DFT results

Crystal	Symmetry	Case	Functional	Result
ordered Ge$_{0.25}$Si$_{0.75}$	P$\bar{4}$m2	Zr substituting for Si (ZrSi), ordered alloy, Wyckoff position 2g with 2 Si and 2 Ge neighbors at an average distance of 2.38 Å	r2SCAN	shortest Zr–Si separation, defect charge 0 2.54 Å; distance of the Zr atom from the lattice site, charge 0 0.93 Å
3C-SiC	-	Zr substituting for C (ZrC)	DD-RSH-CAM	shortest Zr–Si separation, defect charge +4 2.37 Å; distance of the Zr atom from the lattice site, charge +4 1.08 Å; shortest Zr–Si separation, defect charge +3 2.38 Å; distance of the Zr atom from the lattice site, charge +3 1.00 Å; shortest Zr–C separation, defect charge +2 2.18 Å; distance of the Zr atom from the lattice site, charge +2 1.28 Å